Computed values

crystal & system & functional & remark & change on doping in the vacuum-level step (face with the higher vacuum level before doping minus face with the lower vacuum level before doping) [eV] \\
\hline
free-standing (101) slab of tetragonal (P42/nmc) Hf$_{0.5}$Zr$_{0.5}$O$_{2}$ with 6 cation layers & indexed on a 3.6 × 3.6 × 5.2 Å cell, Hf and Zr in alternate planes, with 2 H2O taken up on each face, doped with 2 La for Hf and 1 O vacancy per 45 Å² cell, dopants in the outermost cation layer at the face with the higher vacuum level before doping & PBEsol on r2SCAN+rVV10 geometries & not checked against measurements; includes a lasting rearrangement of the host; sensitive to the arrangement of H & -0.87 \\